A neutral W vacancy in hexagonal WO3 [P6/mmm] (24-atom cell, W-rich) was studied in DFT-r2SCAN, where its E_f equals 17.30 eV. Within DFT-PBEsol, a neutral nitrogen-site vacancy (V_N) (site 2 of 5) in ScIn3AlN5 [R3m, rhombohedral] (30-atom supercell, referenced to the pure elements) is found to have an E_f of 1.67 eV. A neutral aluminum antisite on the tantalum site (Al_Ta) in double perovskite Sr2AlTaO6 [Fm-3m, cubic] (40-atom supercell, referenced to the pure elements) was studied in DFT-PBEsol, where its E_f equals 4.82 eV. A neutral lutetium-site vacancy (V_Lu) in LuRu2Si2 [I4/mmm, tetragonal] (25-atom supercell, referenced to the pure elements) was studied in PET-MAD-S 1.6 (machine-learned potential), where its E_f equals 4.63 eV. A neutral copper antisite on the aluminum site (Cu_Al) in CoCuAl2 [P4/mmm, tetragonal] (32-atom supercell, referenced to the pure elements) was studied in SevenNet-0 (machine-learned potential), where its E_f equals 0.74 eV. Within DFT (LDA), a neutral Sb vacancy (site 5 of 6) in InGa3Al2Sb6 [P3m1] (36-atom cell, from the pure elements) (remark: doubtful: it includes the strain energy of another functional's geometry) is found to have an E_f of 3.62 eV. A neutral sulfur antisite on the tin site (S_Sn) in Pb2SnS2Te [P3m1, trigonal] (24-atom supercell, referenced to the pure elements) was studied in MACE-MPA-0 (machine-learned potential), where its E_f equals 1.90 eV. A neutral selenium-site vacancy (V_Se) in Zn2SSe [C222, orthorhombic] (biaxially strained by +0.75% in the (110) plane ({100} in cubic notation), cell of 32 atoms, elemental reference states) was studied in DFT-PBE, where its E_f equals 3.35 eV. Within DFT (LDA), a neutral tin-site vacancy (V_Sn) in SnSi7 [Pm, monoclinic] (-1% biaxial strain in the (001) plane ({10-10} of the parent hexagonal lattice), 32-atom supercell, Sn-rich conditions) (remark: doubtful: it includes the strain energy of another functional's geometry) is found to have an E_f of 2.25 eV. A neutral Si interstitial in Ge5Si [P3m1] (24-atom cell, Si-rich) was studied in PET-OMAD-S (machine-learned potential), where its E_f equals 3.11 eV. Within GFN1-xTB (tight binding), a neutral vacancy (V_Cu) in hcp Cu (36-atom supercell, referenced to the pure elements) is found to have an E_f of 0.19 eV. Measurements on Cu (Fm-3m) find a vacancy formation energy of 1.17 eV (formation entropy assumed 1.5k, dilatometry and X-ray diffraction). A neutral ruthenium-site vacancy (V_Ru) in MoRuN2 [P6_3/mmc, hexagonal] (32-atom supercell, referenced to the pure elements) was studied in PET-MAD-S 1.6 (machine-learned potential), where its E_f equals -3.33 eV. A neutral Ca vacancy in CaMgH4 [P21/m] (24-atom cell, from the pure elements) was studied in DFT (LDA) (remark: doubtful: it includes the strain energy of another functional's geometry), where its E_f equals 3.45 eV. A neutral germanium-site vacancy (V_Ge) (site 2 of 2) in HfZrGe2O8 [I-4, tetragonal] (24-atom supercell, referenced to the pure elements) was studied in DFT (LDA) (remark: doubtful: it includes the strain energy of another functional's geometry), where its E_f equals 11.78 eV. Within DFT-PBEsol, a neutral copper antisite on the indium site (Cu_In) in Y2InCu [P4/mmm, tetragonal] (32-atom supercell, referenced to the pure elements) is found to have an E_f of 0.50 eV. Within DFT-PBEsol, a neutral In vacancy in InGa3N4 [P3m1] (32-atom cell, from the pure elements) is found to have an E_f of 5.75 eV.